Calculated properties

When SnNi2Sb(11-20) surface (space group P-6m2) (9.8 Å film) is calculated with r2SCAN+rVV10, the work function Φ is 4.77 eV.
We ran rev-vdW-DF2 on the (0001) surface of Li3As (space group P63/mmc) (11.7 Å film) (remark: doubtful: it includes the strain energy of another functional's geometry) and found that its E_surf is 0.55 J m-2.
We ran SevenNet-0 (machine-learned potential) on a neutral vacant F site in IrAg2F6 (space group P-31m) (27-atom cell, from the pure elements) and found that its formation energy is 2.95 eV.
We ran PBEsol on InAl4P2Sb3 (space group Cm) and found that its volume per atom is 26.2 Å³ per atom.
When ThPo2Br2(001) surface (space group C2/m) (13.5 Å film) is calculated with BEEF-vdW, the VBM depth below vacuum is 5.06 eV.
We ran PBEsol on Ni3Co5Fe8 (space group P4mm) and found that its E_form is 0.02 eV per atom.
We ran PBEsol on Pt3NiCu4 (space group Amm2) and found that its electronic DOS in a window of about ±0.4 eV centered on the Fermi energy is 0.979 states/eV per atom, its spin polarisation in the vicinity of the Fermi level is -6.66 % and its max. atomic spin moment ms is 0.155 Bohr magnetons.
We ran HSE06 on Sc on the Ta site (4-fold site) in Ta3Si (space group P1) (1 in 24) and found that its electronic DOS in a window of about ±0.4 eV centered on the Fermi energy is 0.481 states/eV per atom.
We ran optB88-vdW on Zn2Ca3Ge4(010) surface (space group C2/m) (8.4 Å film) (remark: doubtful: it includes the strain energy of another functional's geometry) and found that its E_surf is 0.88 J m-2.
We ran PBEsol on AlGaIn2Se6(010) surface (space group C2/c) (8.2 Å film) and found that its E_surf is 0.23 J m-2.
When AlFeMgO4 (space group Imma) is calculated with PBEsol (remark: not the ground state), the B0 is 185 GPa.
We ran PBEsol on Sn5HgSe6 (space group C2/m) (remark: without LO-TO splitting) and found that its top zone-centre optical mode is 140 cm^-1.
We ran PET-OMat-S (machine-learned potential) on U4Sb4BiAs3 (space group I-42m) and found that its G_VRH is 34.08 GPa, its E_VRH is 89.00 GPa, its highest Γ-point phonon frequency of the simulation cell is 161.4 cm^-1, its USbBi–USbAs mixing energy (P4/nmm endmembers as reference) is 16.92 meV/atom, its isotropic Poisson ratio (VRH) is 0.306 and its longitudinal wave velocity of the polycrystalline aggregate is 3.450 km s⁻¹.
When Al2GaIn3As2P4 (space group Cm) is calculated with HSE06, the E_form is -0.47 eV per atom.
We ran r2SCAN+D3(BJ)-ATM on a neutral vacant N site in Al2Ti5C2N (space group R-3m) (40-atom cell) and found that its electronic DOS in a window of about ±0.4 eV centered on the Fermi energy is 0.434 states/eV per atom.
When the (010) surface of AuCoS2 (space group P2/c) (16.6 Å film) is calculated with HSEsol, the electron affinity χ is 4.78 eV.
When VAgCs2S4 (space group Fddd) is calculated with HSE06, the computed width of the largest electronic gap close to EF is 2.426 eV and the computed HOMO-LUMO gap is 2.426 eV.
When Ni2PdTi2(100) surface (space group P4/mbm) (13.5 Å film) is calculated with r2SCAN, the electronic DOS in a window of about ±0.2 eV centered on the Fermi energy is 0.681 states/eV per atom.
We ran r2SCAN on CoHf2Si2 (space group C2/m) and found that its minimum interatomic distance is 2.239 Å.
When a 2D form of ScLiI4 (space group C2/m) (1 layer) is calculated with r2SCAN+D3(BJ), the VBM depth below vacuum is 6.42 eV.
We ran r2SCAN+D3(BJ)-ATM on a neutral Te vacancy (site 6 of 6) in MgCd4HgTe6 (space group Cm) (36-atom cell, from the pure elements) (remark: doubtful: it includes the strain energy of another functional's geometry) and found that its formation energy is 2.15 eV.
When AuBa2O2Br(11-20) surface (space group R-3m) (6.4 Å film) is calculated with HSE06, the VBM depth below vacuum is 4.34 eV.
When CuNdSi(11-20) surface (space group P63/mmc) (4.1 Å film) is calculated with PBEsol+SOC, the work function Φ is 3.64 eV.
When B on the N site (next to 4 Ti and 2 Zr) in Ti3ZrN4 (space group I4/mmm) (1 in 16) is calculated with LDA (remark: doubtful: it includes the strain energy of another functional's geometry), the substitution energy is 3.44 eV.